Calculated properties

Within r²SCAN, AlB2-type YSi2 (strained +1.12% in shear between [1-100] and [11-20]) is found to have a mean distance to the closest neighbouring atom of 2.593 Å, a minimum distance from Y to its nearest neighbors of 3.071 Å and a largest Y–ligand distance in the first coordination shell of 3.097 Å.
Within PBEsol, Al3IrO [R-3c] is found to have a density of states N(E) averaged over approximately E_F ± 0.2 eV of 0.262 states/eV per atom.
orthorhombic MoZr2Ge2Si4 [C222, no. 21] was studied in PET-OMat-S (machine-learned potential), where its lowest optical phonon frequency at Γ (imaginary shown as negative) equals 109.2 cm-1.
Within PBEsol, monoclinic Al2CdO4 [P2_1/m, no. 11] (ε_biax = -1% in the (001) plane) is found to have a hole effective mass (harmonic mean over directions) of 0.907 m_e, a ΔE vs. the undeformed cell of 4.782 meV/atom and an average in-plane normal stress (+ tensile, − compressive) of -3.817 GPa.
YGaCl6 [Fm-3m] was studied in HSE06, where its calculated E_g equals 3.71 eV.
BaCa2ScO4F [I4/mcm] was studied in PBEsol, where its calculated E_g equals 4.04 eV.
Within r²SCAN, orthorhombic LuYSi2 [Amm2, no. 38] is found to have a density of states N(E) averaged over approximately E_F ± 0.2 eV of 0.451 states/eV per atom, a mean Fermi speed of 5.063 10⁵ m/s, a Voigt–Reuss–Hill shear modulus of 70.40 GPa, a Young's modulus (Voigt–Reuss–Hill average) of 170.1 GPa, a polycrystalline Poisson's ratio ν (Hill average) of 0.208 and a longitudinal acoustic velocity (polycrystalline average) of 5.466 km s⁻¹.
Within PET-OMAD-S (machine-learned potential), ZrPd6Ga [Amm2] (+1.5% biaxial strain in the (001) plane) is found to have a ΔE vs. the undeformed cell of 6.319 meV/atom and an average in-plane normal stress (+ tensile, − compressive) of 4.402 GPa.